Calculated properties

amorphous InGaZnO4, O atom (bonded to 3 In and 1 Zn; 3.43 Å from the defect) at an O vacancy holding two H (charge +2; as one H on metal and a hydroxyl; the missing O was bonded to 1 In and 2 Ga; nearest metals Ga at 1.9 Å, Ga at 2.1 Å, In at 2.3 Å, Zn at 2.9 Å and Zn at 3.1 Å) / HSE06 on r²SCAN geometries (remark: such values missed their lab check; a learned potential made the glass; includes a lasting rearrangement of the glass) / ¹⁷O NMR quadrupolar coupling parameter C_Q: -2.78 MHz